Calculated properties

- trigonal Ge3Si (space group P3m1), +3.6% shear deformation between [1-100] and [0001]: Tersoff (force field) (remark: without LO-TO splitting) highest Γ-point phonon frequency 435 cm^-1
- orthorhombic TiTa (space group Cmmm), +2% equibiaxial strain in (001): SevenNet-0 (machine-learned potential) (remark: without LO-TO splitting) highest Γ-point phonon frequency 140 cm^-1
- rhombohedral InBN2 (space group R3m), under an applied pressure of 8 GPa: PBE (remark: without LO-TO splitting) highest Γ-point phonon frequency 1170 cm^-1
- B2 TaRu: PBE (remark: without LO-TO splitting) highest Γ-point phonon frequency 131 cm^-1
- cubic Mg3PCl3 (space group Pm-3m): PET-OMat-S (machine-learned potential) (remark: without LO-TO splitting) highest Γ-point phonon frequency 320 cm^-1
- B2 ScAg: PBE (remark: without LO-TO splitting) highest Γ-point phonon frequency 158 cm^-1
- monoclinic Ge2SSe3 (space group C2): PBE (remark: without LO-TO splitting) highest Γ-point phonon frequency 347 cm^-1
- trigonal CdHgSeTe (space group P3m1), under uniaxial strain of -1% in the [0001] direction: Stillinger-Weber (force field) (remark: without LO-TO splitting) highest Γ-point phonon frequency 241 cm^-1
- rhombohedral GeSi5N8 (space group R-3m), +1.5% equibiaxial strain in (0001): PBEsol (remark: without LO-TO splitting) highest Γ-point phonon frequency 892 cm^-1
- orthorhombic AgCo3 (space group Pmmm): PET-OMat-S (machine-learned potential) (remark: without LO-TO splitting) highest Γ-point phonon frequency 252 cm^-1
- NbMoN2 (space group P-6m2): MACE-MPA-0 (machine-learned potential) (remark: without LO-TO splitting) highest Γ-point phonon frequency 550 cm^-1
- AgLiCl2 (space group R-3m): PBEsol (remark: without LO-TO splitting) highest Γ-point phonon frequency 279 cm^-1